{"formula": "hexagonal U2Al3C4", "sg": "P6_3/mmc, no. 194", "xc": "DFT-r2SCAN", "colour parameter L*": 69, "a*": -4, "CIELAB b* (+ yellow, − blue)": 3, "chroma in the CIE L*a*b* colour space": 5}
{"formula": "tetragonal HfTi3Rh2", "sg": "P4mm, no. 99", "xc": "DFT-r2SCAN", "spectral reflectance R(λ) at 450 nm [%]": 55, "spectral reflectance R(λ) at 550 nm [%]": 61, "spectral reflectance R(λ) at 633 nm [%]": 60, "spectral reflectance R(λ) at 650 nm [%]": 59}
{"formula": "hexagonal Rb5PtAs2", "sg": "P6_3/mmc, no. 194", "xc": "DFT-HSE06", "computed band gap [eV]": 0.0}
{"formula": "monoclinic TlRh(SO4)2", "sg": "C2/m, no. 12", "xc": "DFT-r2SCAN", "effective mass of holes in the b direction [m0]": 1.3, "hole effective mass along c [m0]": 3.0}
{"formula": "orthorhombic Ba6Ga2Bi", "sg": "Immm, no. 71", "xc": "DFT-r2SCAN", "Bi 6s orbital occupancy per atom": 1.9, "normalized first moment of the occupied Bi 6s projected density of states about E_F [eV]": -10.38, "Bi 6p orbital occupancy per atom": 4.8, "normalized first moment of the occupied Bi 6p projected density of states about E_F [eV]": -1.94}
{"formula": "CsAg2IrCl8", "sg": "P-1", "xc": "DFT-HSE06", "computed band gap [eV]": 0.1}
{"formula": "hexagonal Y3Rh9Sn3Si2", "sg": "P-62m, no. 189", "xc": "DFT-r2SCAN", "Re(ε) at 633 nm": 0.78, "imaginary part of the relative permittivity at 633 nm": 20}
{"formula": "cubic LaYMg2", "sg": "Fm-3m, no. 225", "xc": "DFT-r2SCAN", "formation energy [eV/atom]": -0.1}
{"formula": "rhombohedral CaMgSc4O8", "sg": "R3m, no. 160", "xc": "DFT-r2SCAN", "K_0 [GPa]": 148}
{"formula": "monoclinic K3Ho2ScTe6", "sg": "C2/m, no. 12", "xc": "r2SCAN+rVV10", "energy spacing of the two uppermost valence bands [eV]": 0.00}
{"formula": "orthorhombic NbWB2", "sg": "Amm2, no. 38", "xc": "DFT-r2SCAN", "principal EFG component V_zz at the Nb site [×10²¹ V/m²]": 0.92, "EFG asymmetry parameter η at the Nb site": 0.28, "absolute value of eQV_zz/h at the niobium nucleus [MHz]": 7.09, "position of the highest-frequency peak in the niobium NQR spectrum [MHz]": 1.17, "principal EFG component V_zz at the W site [×10²¹ V/m²]": -7.05, "EFG asymmetry parameter η at the W site": 0.77}
{"formula": "monoclinic Cs3Ca2PaS6", "sg": "C2/m, no. 12", "xc": "r2SCAN+rVV10", "mean atomic volume [Å^3/atom]": 29}
{"formula": "La2Pd6Al", "sg": "R-3m", "xc": "DFT-r2SCAN", "G [GPa]": 37.4, "Young's modulus of elasticity [GPa]": 101, "Poisson's ratio (μ)": 0.35, "crystal density [g cm⁻³]": 9.12, "bulk modulus [GPa]": 116, "Ranganathan–Ostoja-Starzewski anisotropy index": 0.19}
{"formula": "hexagonal CrMoSe2S2", "sg": "P-6m2, no. 187", "xc": "DFT-HSE06", "computed band gap [eV]": 0.2}
{"formula": "triclinic AuPaI6", "sg": "P-1, no. 2", "xc": "r2SCAN+rVV10", "Au 5d orbital occupancy per atom": 9.7, "centre of gravity of the occupied Au 5d states with respect to the top of the valence band [eV]": -2.72, "Pa 6d orbital occupancy per atom": 2.8, "Pa 5f orbital occupancy per atom": 1.7, "centre of gravity of the occupied Pa 5f states with respect to the top of the valence band [eV]": -1.17, "I 5p orbital occupancy per atom": 5.1}
{"formula": "monoclinic KZnMnCl5", "sg": "C2/c, no. 15", "xc": "DFT-HSE06", "computed band gap [eV]": 5.0}
{"formula": "1T-PtSe2", "sg": "P-3m1, no. 164", "xc": "r2SCAN+rVV10", "absorption cross section per unit volume of a small sphere in water from 400 to 700 nm [μm²/μm³]": 11, "absorption cross section per unit volume of a small sphere in water from 700 to 1350 nm [μm²/μm³]": 3.2}
{"formula": "MgNi4Al3", "sg": "R-3m", "xc": "DFT-r2SCAN", "mean atomic volume [Å^3/atom]": 12}
{"formula": "monoclinic Sc4OsCl4", "sg": "C2/c, no. 15", "xc": "DFT-r2SCAN", "K_0 [GPa]": 54}
{"formula": "monoclinic RbLaTiS4", "sg": "P2_1/m, no. 11", "xc": "r2SCAN+rVV10", "effective mass of holes in the b direction [m0]": 0.62, "hole mass 18° off the a-axis [m0]": 2.6, "hole effective mass at 18° from the normal to the ab plane [m0]": 8.7}
{"formula": "rhombohedral K3Na3ScBr8", "sg": "R-3m, no. 166", "xc": "r2SCAN+rVV10", "mean atomic volume [Å^3/atom]": 31}
{"formula": "La2HfO5", "sg": "Cmcm", "xc": "DFT-HSE06", "computed band gap [eV]": 5.0}
{"formula": "orthorhombic BaLaCuSe3", "sg": "Pnma, no. 62", "xc": "r2SCAN+rVV10", "formation energy [eV/atom]": -1.9}
{"formula": "CoPt6Zn5", "sg": "Immm", "xc": "DFT-r2SCAN", "density of electronic states at ε_F [per eV per atom]": 0.29}